Calculated properties

Ni$_{2}$Co$_{3}$O$_{8}$ [C2/m] by r2SCAN meta-GGA → formation energy -1.16 eV/atom
Ni2Ag2In5Bi [P3m1] by DFT (PBEsol) → formation energy -0.01 eV/atom
Cs5Na3Te8 [Cm] by DFT (PBEsol) → formation energy -0.77 eV/atom
La2Pd5Pt3Al6 [Pm] by r2SCAN meta-GGA → formation energy -0.98 eV/atom
modified spinel Zn$_{2}$SiO$_{4}$ by DFT (PBEsol) → formation energy -2.00 eV/atom [experiment: Zn2SiO4 (R-3): formation enthalpy = -1636.7 kJ/mol (298 K)]
LiSr4TaNb2O12 [I4/mmm] by DFT (PBEsol) → formation energy -2.94 eV/atom
InZn$_{2}$Ba$_{4}$ [R$\bar{3}$m] by HSE06 hybrid DFT (remark: doubtful: it includes the strain energy of another functional's geometry) → formation energy -0.20 eV/atom
NiRhP [P4/nmm] by r2SCAN+rVV10 → formation energy -0.72 eV/atom
Si$_{2}$Sb$_{2}$Te$_{3}$S$_{3}$ [P1] by rev-vdW-DF2 → formation energy -0.28 eV/atom
fluorite PaO$_{2}$ by HSE06 hybrid DFT (remark: doubtful: it includes the strain energy of another functional's geometry) → formation energy -3.62 eV/atom
SrCsCl$_{3}$ [P4/mbm] by r2SCAN meta-GGA → formation energy -2.62 eV/atom
TaGe [P2$_{1}$3] by r2SCAN+SOC (remark: doubtful: it includes the strain energy of another functional's geometry) → formation energy -0.32 eV/atom